| compound | system | theory | arsenic-75 quadrupolar coupling constant CQ [MHz] | integrated spin magnetization in the atom's Voronoi volume [electrons] |
|---|---|---|---|---|
| zinc blende gallium(III) arsenide | W at an interstitial site, charge +1, spin 1/2, about C3v symmetry, nucleus: As with 4 Ga at 2.48 to 2.59 Å and 1 W at 2.78 Å, 2.78 Å from the atom with the most spin, mean of 3 alike | DD-PBE0 on HSE06 geometries | 30.7 | 0.052 |